## Si at the Σ9 (221)[1-10] symmetric tilt grain boundary in fcc Rh, substituting for Rh 3.6 Å from the boundary plane, one solute atom per 0.87 nm²
r²SCAN results
remark: this method missed its lab check
ΔE_seg (bulk Rh substitutional reference, negative = exothermic segregation): -0.04 eV